With RPBE on r2SCAN geometries, we obtain for Ta_i diffusion in Nb2N [P-31m] (remark: not checked against measurements; a lower, disordered structure isn't counted) a true interstitial energy above the ground-state configuration on a host lattice site of 0.35 eV.